Computed values

With r²SCAN, we obtain for CaNiGa (space group Pnma) a plasma energy of 3.48 eV, a Fermi-surface rms average of v_F of 4.07 ×10⁵ m/s, a product of resistivity and mean free path of 17.4 ×10⁻¹⁶ Ω m², a ħω_p,min of 3.09 eV, a largest principal plasma frequency of 3.87 eV and a resistivity scaling figure of merit ρλ for the best axis of 14.1 ×10⁻¹⁶ Ω m². Calculations on Sn-119 Mossbauer data on TiCu5Sn2 (space group P4/mmm) with r²SCAN yield an average isomer shift relative to CaSnO3 or SnO2 of 1.41 mm/s. With r²SCAN+rVV10, we obtain for Pm6NiBr10 (space group P-1) a volume of 32 Å3/atom. With r²SCAN, we obtain for NaTl2GaF6 (space group Fm-3m) a Ga 4p PDOS per atom integrated over occupied states of 0.6, a band center ε_4p − E_VBM of occupied Ga states of -4.18 eV, a F 2p PDOS per atom integrated over occupied states of 5.6 and a band center ε_2p − E_VBM of occupied F states of -2.64 eV. Calculations on ScAu5 (space group Cmmm) with r²SCAN yield a reflectivity at 450 nm of 42 %, a reflectivity at 550 nm of 47 %, a reflectivity at 633 nm of 59 % and a reflectivity at 650 nm of 61 %. Calculations on PuTiO3Cl (space group C2/m) with r²SCAN yield a heat of formation of -3.2 eV atom⁻¹. Calculations on VRuIr2 (space group Ama2) with r²SCAN yield a shortest V–Ru bond length of 2.64 angstrom and a shortest V–Ir bond length of 2.65 angstrom. Calculations on Ca2MnVO7 (space group Cm) with r²SCAN+U yield an n-type DOS effective mass of 4.7 m_e, a CB effective density of states at 300 K of 2.6e+20 per cm³, an energy separation to the next conduction band of the same spin of 0.39 eV, a hole mass of 40 m_e, a m*_DOS,h of 22 m_e and an effective density of states in the valence band at 300 K of 2.6e+21 per cm³.